Simulation summary

Compound; Symmetry; Case; Method; Result
Fe2Pt3Ni3; P-4m2, #115; point defect V_Fe^{0} (next to 8 Ni and 4 Pt), referenced to the elemental phases, 32 atoms per supercell, biaxial ε_∥ = -2% in (001); SevenNet-l3i5 (machine-learned potential); defect formation energy 1.35 eV
(0001)-oriented C40 tantalum disilicide surface; -; film 4.4 angstroms in thickness; DFT (PBE); N(E) within ~0.2 eV of E_F 0.605 states/eV per atom
WGeSi; I4mm, #107; -; DFT (PBE); ΔE_f -0.10 eV atom⁻¹
Li2CuO2 (lithium cuprate); C2/m, #12; point defect Ag_Cu, 1/5 substitution; DFT (PBEsol); "lattice parameter a 4.712 Å; b 9.237 Å; c lattice constant 2.949 Å; average nearest-neighbor distance at the 4-coordinate dopant site 2.121 Å; ΔV_atom/V_atom 2.920 %"